| Crystal | Space group | System | Method | Result |
|---|---|---|---|---|
| YZn6Sb | P4/mmm | - | DFT (PBEsol) | lowest q = 0 optical phonon frequency ν_opt (minus sign if imaginary) -37.82 cm^-1 |
| BaAu2Ga2 | I4/mmm | +2.25% strain along [001], no Poisson relaxation | DFT (PBEsol) | lowest q = 0 optical phonon frequency ν_opt (minus sign if imaginary) 57.51 cm^-1 |
| SrAg2In | F-43m | - | HISS | lowest q = 0 optical phonon frequency ν_opt (minus sign if imaginary) 56.50 cm^-1 |
| InNbO4 | F-43m | with the lattice vectors of YNbO4 | SevenNet-0 (machine-learned potential) | lowest q = 0 optical phonon frequency ν_opt (minus sign if imaginary) 132.9 cm^-1 |
| Zr2S | P6_3/mmc | +0.75% strain applied along the [0001] axis | DFT (PBEsol) | lowest q = 0 optical phonon frequency ν_opt (minus sign if imaginary) 76.86 cm^-1 |
| RuSi | Pnma | - | r2SCAN meta-GGA | lowest q = 0 optical phonon frequency ν_opt (minus sign if imaginary) 131.9 cm^-1 |
| K2ThCu2S4 | C2/m | pressurized to 6 GPa | r2SCAN meta-GGA | lowest q = 0 optical phonon frequency ν_opt (minus sign if imaginary) 84.78 cm^-1 |
| Zr3Sb2 | R-3m | - | r2SCAN meta-GGA | lowest q = 0 optical phonon frequency ν_opt (minus sign if imaginary) 17.59 cm^-1 |
| ZrCuSn | P6_3mc | +1% equibiaxial strain in (0001) | DFT (PBEsol) | lowest q = 0 optical phonon frequency ν_opt (minus sign if imaginary) 91.11 cm^-1 |
| Mg2MnI6 | C2/m | - | rVV10 | lowest q = 0 optical phonon frequency ν_opt (minus sign if imaginary) 43.34 cm^-1 |
| Ruddlesden-Popper Ba2SnO4 | - | +4.5% shear deformation between [001] and [100] | DFT (PBEsol) | lowest q = 0 optical phonon frequency ν_opt (minus sign if imaginary) 86.31 cm^-1 |
| YCuOTe | P4/nmm | at 5 GPa | DFT (PBEsol) | lowest q = 0 optical phonon frequency ν_opt (minus sign if imaginary) 66.34 cm^-1 |
| ZrNi3B | Pm-3m | - | r2SCAN meta-GGA | lowest q = 0 optical phonon frequency ν_opt (minus sign if imaginary) -107.4 cm^-1 |
| Ba2Ga2TaNbO10 | P-1 | -1.2% equibiaxial strain in (001) | r2SCAN meta-GGA | lowest q = 0 optical phonon frequency ν_opt (minus sign if imaginary) 70.78 cm^-1; average ε∞ 4.221; orientationally averaged refractive index in the long-wavelength limit 2.054 |
| Rb5KO2Te | P4/mmm | - | HISS | lowest q = 0 optical phonon frequency ν_opt (minus sign if imaginary) 43.39 cm^-1 |
| Nb4InC2Se | P-6m2 | - | DFT (PBEsol) | lowest q = 0 optical phonon frequency ν_opt (minus sign if imaginary) 76.79 cm^-1; 300 K lattice-scattering resistivity in the basal plane 16.70 μΩ·cm; e-ph resistivity at 300 K (I ∥ c) 83.06 μΩ·cm; e-ph coupling constant 0.390; electron MFP at 300 K 6.610 nm |
| Li2HgCl3I | P1 | - | r2SCAN meta-GGA | lowest q = 0 optical phonon frequency ν_opt (minus sign if imaginary) 31.21 cm^-1; average ε∞ 3.133; orientationally averaged refractive index in the long-wavelength limit 1.770 |
| Nb2VMn3 | P4/mmm | - | r2SCAN meta-GGA | lowest q = 0 optical phonon frequency ν_opt (minus sign if imaginary) 107.7 cm^-1 |
| InGa4PBi4 | R3m | - | PET-OMat-S (machine-learned potential) | lowest q = 0 optical phonon frequency ν_opt (minus sign if imaginary) 20.47 cm^-1 |
| VRh | Cmmm | +1.6% strain applied along the [001] axis | DFT (PBEsol) | lowest q = 0 optical phonon frequency ν_opt (minus sign if imaginary) 139.6 cm^-1 |
| CdHg5Se2Te4 | Cm | pressurized to 1 GPa | DFT (PBEsol) | lowest q = 0 optical phonon frequency ν_opt (minus sign if imaginary) 17.72 cm^-1 |
| SrMgGa3 | I-4m2 | on the lattice of SrMgAl3 | HSE06 hybrid DFT | lowest q = 0 optical phonon frequency ν_opt (minus sign if imaginary) 85.78 cm^-1 |
| Y2RuZn2 | I4/mmm | - | DFT (PBEsol) | lowest q = 0 optical phonon frequency ν_opt (minus sign if imaginary) 86.94 cm^-1 |
| MgAu2F8 | C2/m | -4.5% biaxial strain in the (001) plane, other dimensions held | HSE06+D3(BJ) | lowest q = 0 optical phonon frequency ν_opt (minus sign if imaginary) -33.27 cm^-1 |